| Formula | Symmetry | Functional | ε′(633 nm) | Absorptive part ε2 of the complex permittivity for 633 nm light |
|---|---|---|---|---|
| Y3Au2In | No. 123 | r²SCAN | -2.0 | 14 |
| Sc4MnPt5 | P4/mmm | r²SCAN | -7.4 | 8.7 |
| Ca4Zn3Ge | No. 166 | r²SCAN | -5.7 | 13 |
| Sr2LaY | No. 99 | r²SCAN | -6.6 | 15 |
| ZrTiAl | No. 194 | r²SCAN | 3.4 | 20 |
| LaIn6Sn | Cmmm | r²SCAN | -26 | 20 |
| AuPbSb | No. 186 | r2SCAN+rVV10 | -5.9 | 32 |
| Hf2TiNi2 | No. 71 | r²SCAN | -6.0 | 23 |
| Sc5IrGa2 | No. 140 | r²SCAN | -2.5 | 14 |
| ZrIrCu4 | No. 216 | r²SCAN | 9.2 | 18 |
| CrMnFe2 | No. 71 | r²SCAN | 3.9 | 31 |
| LaZn3Ga2 | No. 12 | r²SCAN | 1.3 | 29 |
| CaCu2Ga | No. 166 | r²SCAN | -9.6 | 5.8 |
| Heusler Ru2TiAl | Fm-3m | r²SCAN | 21 | 17 |
| Y8GeTe3S3 | R-3m | r2SCAN+rVV10 | 1.5 | 10 |
| La4P3 | No. 220 | r2SCAN+rVV10 | 1.8 | 8.4 |
| Sc4Ni2Cu | No. 166 | r²SCAN | -0.86 | 11 |
| Sr2IrInC | P4/mmm | r²SCAN | -9.1 | 13 |
| HfMo2Al2 | No. 127 | r²SCAN | 13 | 17 |
| Sc2Mg2Ti | I4/mmm | r²SCAN | -8.4 | 23 |
| BaMg4In2 | No. 136 | r²SCAN | -12 | 22 |
| Ba2ZnIn4Al3 | No. 115 | r²SCAN | 0.88 | 28 |
| ordered Hf0.75Ti0.25Al2 | No. 160 | r²SCAN | 5.6 | 32 |
| full-Heusler Ru2CrAl | - | r²SCAN | 15 | 44 |
| Ca8IrSn2 | C2/m | r²SCAN | 3.4 | 16 |
| Ca2MgBiN | No. 123 | r²SCAN | 11 | 3.9 |
| Hf3NbAl2C2 | No. 156 | r²SCAN | 3.9 | 16 |
| LaCu2In2 | No. 12 | r²SCAN | -2.5 | 21 |
| Mg4Pt | No. 55 | r²SCAN | -20 | 14 |
| Ag3Au4Zn2 | No. 12 | r²SCAN | -18 | 4.8 |
| ZrPtAl | Pnma | r²SCAN | -0.33 | 17 |
| La3SeS2 | P-3m1 | r2SCAN+rVV10 | -2.8 | 2.1 |